DFT results

Crystal  Space group  Case  Method  Remark  Engineering shear strain at the peak stress [%]
Ta  Im-3m, No. 229  in shear on (110) along [1-11], other stresses relaxed  RPBE  not checked against measurements  22
TiSi2  Fddd, No. 70  C54 structure, axes b < a < c, in shear on (011) along [0-11], other stresses relaxed  DFT-PBEsol  not checked against measurements  23.4
Rh  Fm-3m, No. 225  in shear on (001) along [100], other stresses relaxed  DFT-r2SCAN  not checked against measurements  14
ZnO  P6_3mc, No. 186  wurtzite structure, in shear on (0001) along [1-100], other stresses relaxed  DFT-r2SCAN  not checked against measurements  31.5
SiC  P63mc  4H polytype, in shear on (11-22) along [-1-123], other stresses relaxed  DFT-PBEsol  not checked against measurements  29.8
Ir  Fm-3m  in shear on (001) along [100], other stresses relaxed  RPBE  not checked against measurements; in r2SCAN an instability sets in before the peak  14
C  Fd-3m  in shear on (111) along [-1-12], other stresses relaxed  RPBE  not checked against measurements; the crystal gives way abruptly  27.6
Cu  Fm-3m, No. 225  in shear on (110) along [001], other stresses relaxed  DFT-PBEsol  not checked against measurements; in r2SCAN an instability sets in before the peak  28
GaN  P6_3mc, No. 186  wurtzite structure, in shear on (11-22) along [11-2-3], other stresses relaxed  DFT-PBEsol  not checked against measurements  23.2
Ga2O3  C2/m, No. 12  β-gallia-type structure, axes b < c < a, β = 104°, in shear on (100) along [010], other stresses relaxed  DFT-r2SCAN  not checked against measurements; the functionals may not fail in the same way; in r2SCAN an instability sets in before the peak; the crystal gives way abruptly  15.8
BN  F-43m, No. 216  in shear on (111) along [-1-12], other stresses relaxed  DFT-PBEsol  not checked against measurements  26.2
WSi2  I4/mmm, No. 139  C11b structure, in shear on (110) along [1-11], other stresses relaxed  DFT-PBEsol  not checked against measurements  24.5
CdTe  F-43m  in shear on (111) along [11-2], other stresses relaxed  DFT-r2SCAN  not checked against measurements; another distortion may set in much earlier  49
Ag  Fm-3m, No. 225  in shear on (110) along [1-10], other stresses relaxed  DFT-PBEsol  not checked against measurements  14
Mo  Im-3m  in shear on (110) along [1-10], other stresses relaxed  RPBE  not checked against measurements  15.9
AlN  P6_3mc, No. 186  wurtzite structure, in shear on (0001) along [2-1-10], other stresses relaxed  DFT-r2SCAN  not checked against measurements  26.1
GaAs  F-43m, No. 216  in shear on (001) along [110], other stresses relaxed  DFT-r2SCAN  not checked against measurements  28
TaN  P-6m2, No. 187  WC-type structure, in shear on (11-22) along [11-2-3], other stresses relaxed  DFT-r2SCAN  not checked against measurements  24.5
TiN  Fm-3m, No. 225  in shear on (001) along [110], other stresses relaxed  DFT-PBEsol  not checked against measurements  28
Pt  Fm-3m  in shear on (111) along [1-10], other stresses relaxed  DFT-PBEsol  not checked against measurements; sensitive to the electronic smearing  5.6
Ni  Fm-3m, No. 225  in shear on (111) along [11-2], other stresses relaxed  RPBE  not checked against measurements  14
InP  F-43m, No. 216  in shear on (110) along [1-10], other stresses relaxed  DFT-r2SCAN  not checked against measurements; another distortion may set in much earlier  49
MgO  Fm-3m, No. 225  in shear on (110) along [001], other stresses relaxed  RPBE  not checked against measurements; in r2SCAN an instability sets in before the peak  31.5
Au  Fm-3m, No. 225  in shear on (001) along [110], other stresses relaxed  DFT-PBEsol  not checked against measurements; in r2SCAN an instability sets in before the peak  15.3